Computed values

clean Mo(110) surface, Ti atom (in C4H12N2Ti; bonded to 2 N, and to 2 Mo of the surface) of the adsorbed product of the step Ti(NMe2)3* → Ti(NMe2)2* + NMe2* (earlier: Ti(NMe2)4 dissociates at its bond to NMe2), surface coverage 0.89 nm⁻² by PBEsol ΔSCF on r²SCAN+rVV10 geometries (remark: not checked against measurements; the product may have lower forms; less sure for a transition metal in a compound) => core-level Ti 2p3/2 binding-energy shift (relative to Ti bonded to 4 N in gaseous Ti(NMe2)4, after adding the adsorbate-free surface's work function) -1.56 eV
bare, unpassivated (100) TiN, surface Ti atom (bonded to 5 N, and to N of the adsorbate; 0.2 Å above the adsorbate-free surface's top heavy atom) beside the adsorbed product of the step SiH3(NiPr2) → SiH3* + NiPr2*, surface coverage 0.86 nm⁻² by RPBE ΔSCF on r²SCAN+rVV10 geometries (remark: its lab check passed, but had no case like this; the product may have lower forms) => ΔBE(Ti 2p3/2) vs. the substrate peak 0.50 eV
bare (101) surface of anatase TiO2, surface Ti atom (bonded to 5 O, and to F of the adsorbate; 0.8 Å below the adsorbate-free surface's top heavy atom) beside intact adsorbed HF, surface coverage 0.86 nm⁻² by HSE06 ΔSCF on r²SCAN+rVV10 geometries (remark: its lab check passed, but had no case like this; less sure for a transition metal in a compound) => ΔBE(Ti 2p3/2) vs. the substrate peak -0.01 eV
clean Co(0001) surface, Ti atom (bonded to 4 Cl, and to Co of the surface) of intact adsorbed TiCl4, surface coverage 1.19 nm⁻² by RPBE ΔSCF on r²SCAN+rVV10 geometries (remark: not checked against measurements; about the mean of a spin-split line; less sure for a transition metal in a compound) => Ti 2p3/2 BE shift from Ti with 4 bonded Cl neighbors in TiCl4 vapor (WF of the adsorbate-free surface added) -5.47 eV
clean Ir(111) surface, Ti atom (bonded to 4 Br, and to 4 Ir of the surface) of intact adsorbed TiBr4, surface coverage 0.98 nm⁻² by RPBE ΔSCF on r²SCAN+rVV10 geometries (remark: not checked against measurements; less sure for a transition metal in a compound) => Ti 2p3/2 BE shift from Ti with 4 bonded Br neighbors in TiBr4 vapor (WF of the adsorbate-free surface added) -3.40 eV
Si0.5Ge0.5(100)-(2×1) with the dangling bond of every dimer atom saturated by one H, Ti atom (in Cl3Ti; bonded to 3 Cl, and to Si of the surface) of the adsorbed product of the step Si-H* + TiCl4 → Si-TiCl3* + HCl, surface coverage 0.82 nm⁻² by HSE06 ΔSCF on r²SCAN+rVV10 geometries (remark: not checked against measurements; one random arrangement of the alloy; the product may have lower forms; less sure, as electrons probably drifted into a level that the hole pulls down; less sure for a transition metal in a compound) => ΔEB(Ti 2p3/2) relative to Ti bound to 4 Cl in TiCl4(g) -4.18 eV
bare TiSi2 (001) substrate (C54 phase), surface Ti atom (bonded to 7 Si, and to N of the adsorbate; 0.1 Å below the adsorbate-free surface's top heavy atom) beside intact adsorbed NH, surface coverage 0.64 nm⁻² by r²SCAN ΔSCF on r²SCAN+rVV10 geometries (remark: its lab check passed, but had no case like this; the thin slab distorts; the surface is metastable, as it has a lower form) => ΔBE(Ti 2p3/2) vs. the substrate peak 0.39 eV, initial-state contribution to the Ti 2p3/2 core-level shift relative to the substrate peak 0.71 eV, final-state (screening) contribution to the Ti 2p3/2 binding energy shift from the substrate line -0.32 eV
bare, unpassivated (100) MgO, Ti atom (bonded to 4 O, and to O of the surface) of intact adsorbed Ti(OiPr)4, surface coverage 0.57 nm⁻² by r²SCAN ΔSCF on r²SCAN+rVV10 geometries (remark: not checked against measurements; less sure, as electrons probably drifted into a level that the hole pulls down; less sure for a transition metal in a compound) => core-level Ti 2p3/2 binding-energy shift (relative to Ti bonded to 4 O in gaseous Ti(OiPr)4) -0.50 eV, final-state (screening) part of the Ti 2p3/2 shift (relative to Ti bonded to 4 O in gaseous Ti(OiPr)4) -1.21 eV